According to r2SCAN on r2SCAN+rVV10 geometries, one H2 molecule in glassy Al2SiO5 (in the ring of 5 Al, 1 Si and 6 O forming one cell's limiting constriction, whose centre lies 1.75 Å from the nearest atom of the undistorted network, shortest contact 1.90 Å for H···O) (remark: not checked against measurements; a learned potential made the glass) has a permeation barrier (highest point on the lowest-barrier path through the glass, relative to the free gas) of 1.43 eV.

At the HSE level, Fe_i in β-silicon nitride (charge -2, spin 1, about Cs symmetry, nucleus: Si with 4 N at 1.71 to 1.74 Å, 3.69 Å from the atom with the most spin, mean of 2 alike) shows a Voronoi spin population of the atom of -0.003 electrons, an integrated s spin density inside the atomic PAW sphere of -0.002 electrons and a PAW-sphere p spin population of the atom of -0.002 electrons.

At the r2SCAN+rVV10 level, layered hexagonal (held flat) Al0.75Sc0.25N with Y on 8.33% of the cation sites (clamped to the wurtzite phase's (0001) plane at 0% biaxial strain, one quasi-random Al32Sc12Y4N48 cell) shows a N effective coordination number of 3.4 and a mean bond length at N sites of 1.908 Å.

At the rev-vdW-DF2 level, substitutional Ge at the Al site 4.3 Å below the Al/Rh-terminated RhAl(110) surface shows a height of the germanium atom over the uppermost atoms of the pristine surface of -4.30 Å, an off-center displacement of Ge of 0.01 Å, a nearest-neighbor Ge–Rh distance of 2.51 Å, a nearest-neighbor Ge–Al distance of 3.02 Å, an AIM atomic charge q_Ge of 0.42 e and a max. host atom displacement of 0.05 Å.

At the PBE0-D3(BJ) level, the gas-phase reaction Zn(guan)2 → Zn(guan) + guan (guan: N,N'-diisopropyl-2-dimethylamidoguanidinato) shows a d_reactant(Zn-N), leaving ligand of 2.022 Å, a cumulative Wiberg-Mayer bond order of the leaving ligand to the remaining fragment of 0.50, a Bader charge of the leaving ligand in the reactant of -0.59 e and an electronic dissociation energy to frozen fragments of 447 kJ/mol.

At the HISS level, an In dangling bond (backed by two As and one O) with added OH near the interface of HfO2 on In-terminated InAs(001) (depth 0.2 Å in InAs from interface 1, upper cation-terminated InAs(001)/HfO2 interface) (remark: one site in one model; the site was built around H, so may be tight; a lower structure may be missing; the passivant also bonds to other atoms; a nearby site is lower; a lower state of another sort isn't counted; not checked against measurements) shows a binding energy (positive if bound) relative to a free OH radical, charge 0 before and after of 3.96 eV, a binding energy (positive if bound) relative to a free OH radical (Fermi level at the VBM of InAs) of 2.77 eV, a binding energy (positive if bound) relative to a free OH radical (Fermi level at mid-gap of InAs) of 3.04 eV and a binding energy (positive if bound) relative to a free OH radical (Fermi level at the CBM of InAs) of 3.32 eV.

According to rev-vdW-DF2//r2SCAN+rVV10, SiH2(NHtBu)2 adsorbed on bare Si(100), with buckled dimers (p(2×2)) (coverage 0.42 per nm², reacted: split into SiC8H21N2 (on Si) and H (on Si), 1 Si-H bond opened) (remark: the same calculation in r2SCAN+rVV10 missed its lab check; other products may be lower) has a ΔE_ads, reactive, from the gas phase (exothermic < 0) of -3.10 eV.

At the harmonic transition-state theory on r2SCAN+rVV10//rev-vdW-DF2 level, the dissociation of adsorbed BC into adsorbed B and C on the (111) surface of rhodium (remark: the same calculation in rev-vdW-DF2 missed its lab check on barriers; the slab's lower magnetic state isn't used) shows a log10 of the forward rate constant in s⁻¹ at 200 °C of 4.4, a log10 of the forward rate constant in s⁻¹ at 300 °C of 5.9, a log10 of the forward rate constant in s⁻¹ at 400 °C of 7.0 and a log10 of the backward rate constant in site⁻¹ s⁻¹ at 300 °C and unit coverages of 2.3.

At the HSE06 on r2SCAN geometries level, Hf-doped InGaZnO4 (R3m, 25% of Zn sites substituted, 3.1×10²¹ cm⁻³) (Ga/Zn layer-ordered crystal, periodic neutral dopants, pristine r2SCAN cell, no SOC) (remark: not checked against measurements; the valence band edge is ill-defined) shows an energy shift upon doping of the lowest component of the split valence band maximum of -2.342 eV, a weight of the lowest split VBM level in the spectral function of 8 %, an energy shift upon doping of the second-lowest component of the split valence band maximum of -1.083 eV, a VBM spectral weight (second split component from the bottom) of 29 %, a shift on doping of the third-lowest level into which the valence band edge splits of -0.382 eV and a spectral weight of the third-lowest level into which the valence band edge splits of 21 %.

At the PBE0-D3(BJ) level, gaseous In(dmp) (dmp: 3-dimethylaminopropyl) shows an In-C bond distance, center to ligand of 2.276 Å, an In-N bond distance, center to ligand of 2.573 Å, a q_IAO of the central In of 0.24 e and a central-atom In charge from Bader charge analysis of 0.47 e.

According to dielectric-dependent range-separated hybrid r2SCAN, Y on Hf's site in free-standing monolayer 1T-HfS2 (remark: depends on the cell's size; such values missed their lab check) has a (+/0) donor level above the valence band of 0.42 eV, a (+/0) donor level below the conduction band of 2.64 eV and an ε(+1/0) − E_vac of -7.08 eV.

According to HSE, a vacancy of C next to a vacancy of Si in 4H-SiC in P63mc (4H polytype, charge 0, spin 1, on the hexagonal site of Si and the quasi-cubic site of C, about Cs symmetry, nucleus: Si with 4 C at 1.83 to 1.90 Å, 1.83 Å from the atom with the most spin, mean of 2 alike) (remark: the ground state is unsure; the isotropic part lacks core polarization) has a weakest principal silicon-29 hyperfine coupling of 8.88 MHz, a ²⁹Si hyperfine parameter A_2 (principal values ordered by magnitude) of 9.72 MHz and a largest-magnitude principal component of A(²⁹Si) of 10.3 MHz.

According to r²SCAN, a Ga atom (bonded to 5 O; 3.14 Å from the defect) at interstitial H (charge +1; as a hydroxyl; nearest metals Ga at 2.4 Å, Zn at 2.6 Å, Ga at 2.6 Å, In at 2.7 Å and In at 2.7 Å) in amorphous InGaZnO4 (cooled at 270 K/ps) (remark: not checked against measurements; a learned potential made the glass; without the cell's charged background, about 0.2 eV higher per unit of positive charge; with the core hole its sign may differ) has an initial-state Ga 1s core-level binding energy shift relative to the Ga average in the defect-free film of 0.31 eV and an initial-state ΔBE(Ga 1s) vs. the same atom without the defect of 0.14 eV.

At the transition-state theory on rev-vdW-DF2//r2SCAN+rVV10 level, FC6H4NH2 adsorbed on methylated a-SiO2 slab modeling SiOCH, bearing 2.8 Si-CH3 groups and 1.4 OH groups per nm² (supercell area 1.45 nm², p_gas = 10 Pa) (remark: not checked against measurements; one patch of a glass that a learned potential made; the slab may have a lower form) shows a base-10 logarithm of the equilibrium fractional coverage of the intact adsorbate at 250 °C, without reactions of -5.7.

At the PBEsol at r2SCAN's lattice level, the Li_Ga–H_i pair in gallium(III) nitride (GaN) (q = -1, C3v) shows a H-N bond distance at the defect site of 1.026 Å and a Li-H bond distance at the defect site of 1.823 Å.

At the r²SCAN level, tantalum metal (Ta) in No. 229 ([100] tensile test at a constant confining pressure of 8 GPa, other stresses relaxed, stress and strain measured from the hydrostatically compressed state) shows a smallest tantalum–tantalum separation at maximum stress between atoms that were neighbours at zero strain of 2.89 Å and a length of the longest original Ta–Ta bond at the stress maximum of 3.80 Å.